## tetragonal Ba2MgZn3Si4 (P-4m2, tetragonal)
DFT (PBEsol) results
DOS within ~0.4 eV of E_F: 0.259 states/eV per atom

## hexagonal MnFe5 (P6/mmm, hexagonal)
DFT (PBEsol) results
DOS within ~0.4 eV of E_F: 1.505 states/eV per atom

## rhombohedral Hf3AuN (R-3m, rhombohedral)
DFT (PBEsol) results
DOS within ~0.4 eV of E_F: 0.558 states/eV per atom

## monoclinic BaPt4Pd8 (C2/m, monoclinic), neutral Pd antisite on the Pt site, 26-atom host supercell
r2SCAN meta-GGA results
DOS within ~0.4 eV of E_F: 1.157 states/eV per atom

## Al2GaTe3 (C2/m)
SCAN results
DOS within ~0.4 eV of E_F: 0.314 states/eV per atom

## MgIrP (P21/c)
DFT (PBEsol) results
DOS within ~0.4 eV of E_F: 0.223 states/eV per atom

## orthorhombic HfWSi (Pnma, orthorhombic), Re-on-W substitution, 1 out of 8
DFT-LDA results
DOS within ~0.4 eV of E_F: 0.457 states/eV per atom

## cubic Hf6InSb (Pm-3, cubic)
HSE06 hybrid DFT results
DOS within ~0.4 eV of E_F: 0.837 states/eV per atom